Computed values

With r²SCAN0, we obtain for Hf7WO16 (space group Fm-3m) an atomic volume of 10.6 Å^3/atom. Calculations on SrAlF5 (space group No. 14) with r²SCAN+U ΔSCF, scaled to measurement yield an estimated E_abs (Ce³⁺, lowest 4f→5d) of 4.67 eV. Calculations on a BaIn2Te4(011) slab (space group No. 66) with r²SCAN+rVV10 yield a surface energy per unit area of 0.31 J m-2. Calculations on the (20-1) surface of Y2Br3 (space group C2/m) with r²SCAN+rVV10 yield a semi-local DFT electron affinity (EA) of 3.04 eV and a semilocal IP of 3.85 eV. Calculations on Cu2GaAlTe4 (space group I-4) with r²SCAN yield a shear modulus G of 28 GPa and an elastic modulus of 71 GPa. With r²SCAN, we obtain for an ordered Zr0.2Ti0.8Be(001) slab (space group No. 123) a surface energy per unit area of 2.47 J m-2. Calculations on Hg3Cd8RuSe12 (space group P1) with r²SCAN+rVV10 yield an atomic volume of 28.3 Å^3/atom. With HSE06, we obtain for BaZn2O3 (space group No. 71) a calculated direct gap Eg^dir of 3.69 eV and a calculated energy gap including spin-orbit interaction of 3.13 eV.